Simulation summary

Formula  Space group  Functional  Result
Hg2Ta2O7  Fd-3m  r2SCAN+rVV10  wavenumber of the softest optical phonon 45 1/cm; max. Gamma-point phonon frequency (incl. LO/TO splitting) 913 1/cm
rhombohedral CsPd2Se3  R-3m, No. 166  r2SCAN+rVV10  wavenumber of the softest optical phonon 42 1/cm; max. Gamma-point phonon frequency (incl. LO/TO splitting) 249 1/cm
monoclinic AgCO2  C2/m, No. 12  r2SCAN+D4  wavenumber of the softest optical phonon 55 1/cm; max. Gamma-point phonon frequency (incl. LO/TO splitting) 1683 1/cm; summed width of the hyperbolic frequency windows 277 1/cm; lowest polar phonon frequency 70 1/cm
monoclinic Ca(SCN)2  C2/c, No. 15  r2SCAN+rVV10  wavenumber of the softest optical phonon 81 1/cm; max. Gamma-point phonon frequency (incl. LO/TO splitting) 2128 1/cm; summed width of the hyperbolic frequency windows 206 1/cm; lowest polar phonon frequency 81 1/cm
orthorhombic LiBiSe2  Fdd2, No. 43  r2SCAN+rVV10  wavenumber of the softest optical phonon 35 1/cm; max. Gamma-point phonon frequency (incl. LO/TO splitting) 256 1/cm
tetragonal LiBF4  I41/amd, No. 141  r2SCAN+rVV10  wavenumber of the softest optical phonon 64 1/cm; max. Gamma-point phonon frequency (incl. LO/TO splitting) 1218 1/cm; vibrational frequency of lithium moving in phase with its own copies 253 1/cm
monoclinic ZrNI  C2/c, No. 15  r2SCAN+rVV10  wavenumber of the softest optical phonon 27 1/cm; max. Gamma-point phonon frequency (incl. LO/TO splitting) 657 1/cm
NaZrHO2  P4mm  r2SCAN+rVV10  wavenumber of the softest optical phonon 118 1/cm; max. Gamma-point phonon frequency (incl. LO/TO splitting) 1745 1/cm; vibrational frequency of sodium moving in phase with its own copies 172 1/cm